[r²SCAN+rVV10] α-cristobalite SiO2(101) with 4.9 single silanols per nm², reaction O-SiH3* + O → O-SiH2* + OH (hydrogen abstraction by a radical; following O-H* + SiH3(NiPr2) → O-SiH3* + HNiPr2; the grafted Si is bonded to one O of the surface), 1.63 nm² cell: zero-point correction to the reaction energy (from the separated reactants to the separated products) = -0.04 eV
[binary-encounter-Bethe (BEB) theory on G0W0 levels//ωB97X-D3(BJ)] gaseous SeS, name: selenium monosulfide (remark: this method missed its lab check): peak total electron-impact ionization cross section = 8.17 Å²
[rev-vdW-DF2] CH3 adsorbed on Al-terminated RuAl(100) precovered with 1.9 dmbd per nm², 1.61 nm² cell, dmbd: 2,3-dimethylbutadiene (remark: this method missed its lab check on clean surfaces; the clean surface's cell may differ in width): change in adsorption energy from the clean surface (positive if weaker) = 0.02 eV
[DD-PBE0 on HSE06 geometries] ordered Hf0.5Zr0.5O2 in Pc, #7, W incorporated on the Hf sublattice, polar orthorhombic phase, Hf and Zr in alternate (001) planes, charge -2, spin 1, about C1 symmetry, nucleus: Zr with 7 O at 2.06 to 2.33 Å and 1 W at 2.87 Å, 2.87 Å from the atom with the most spin (remark: hardly checked against measurements for such a metal; this charge is never the stable one; the isotropic part is numerically unsure by about 3 MHz; the isotropic part lacks core polarization): isotropic ⁹¹Zr hyperfine coupling a = 0.07 MHz